* Ba$_{2}$TaSnO$_{6}$ (space group #225): r²SCAN+D3(BJ)-ATM mean atomic volume 14.9 Å^3/atom